When SrTeO4 in #60 is calculated with r2SCAN+rVV10, the ΔE_f is -2.04 eV/atom.
We ran PBEsol, on the structure from r2SCAN+U+rVV10 on wolframite-type MnMoO4 in #13 and found that its electronic part of the relative permittivity from the PBEsol functional is 10.18.